First-principles data

According to DFT (r2SCAN), CdGa4P4Se in R3m (on the lattice of CdGa4As4Se) has a calculated min. direct gap of 1.034 eV.

At the hybrid DFT (HSE06) level, K2Mg2SbBi in P4mm shows a calculated min. direct gap of 1.446 eV, a shear modulus (VRH average) of 14.85 GPa, a Hill-averaged Young's modulus of 36.65 GPa, a C11 of 54.58 GPa, a C12 of 7.34 GPa and a C13 of 12.89 GPa.

According to DD-r2SCANH, RbLiTeBr4Cl2 in C2 (on the lattice of CsLiTeBr4Cl2) has a calculated min. direct gap of 4.534 eV.

According to r2SCAN+D3(BJ), C7H8O2Te in No. 2 has a calculated min. direct gap of 2.231 eV.

According to GW (G0W0 from PBE), indium aluminum sulfide (InAlS3) in No. 161 (+2% biaxial strain in the (0001) plane) has a calculated min. direct gap of 2.458 eV.

At the PBE0 level, SnPt3S8 in C2/m (-2.4% biaxial strain in the (100) plane) shows a calculated min. direct gap of 2.751 eV.

At the TASK level, stibine in No. 40 shows a calculated min. direct gap of 4.359 eV.

According to DFT (PBEsol), magnesium copper aluminum telluride (Mg2CuAlTe4) in No. 121 has a calculated min. direct gap of 1.431 eV.

At the DFT (PBEsol) level, Ca2OS in No. 122 shows a calculated min. direct gap of 3.366 eV.

According to HISS, C4H6N2S2Pb in No. 59 has a calculated min. direct gap of 4.750 eV.

According to DFT (PBEsol), Tl2Ti2O7 in C2/m (on the lattice of In2Ti2O7) has a calculated min. direct gap of 2.201 eV.

According to hybrid DFT (HSE06), Sc2OS2 in P4/nmm (+3.6% biaxial strain in the (001) plane, other dimensions held) has a calculated min. direct gap of 1.118 eV.